First-principles data

| Formula | Symmetry | Functional | Remark | Energy difference ΔE with respect to the P-3m1 ordered configuration [meV/atom] |
|---|---|---|---|---|
| HfNbAlC | #187 | SCAN | doubtful: it includes the strain energy of another functional's geometry | 4.069 |
| MgZnO₂ | #156 | DFT (r2SCAN) | - | -0.774 |
| In₂GaAlO₄ | #149 | optB88-vdW | doubtful: it includes the strain energy of another functional's geometry | -4.055 |
| ScGaN2 | R-3m | PET-OMAD-S (machine-learned potential) | - | 2.419 |
| Al₂SeS | #187 | PBE+D4 | - | 0.080 |
| HfZrN₂ | #166 | PET-OMat-S (machine-learned potential) | - | -10.04 |
| Sn₃GeSe₈ | #12 | rev-vdW-DF2 | - | -0.062 |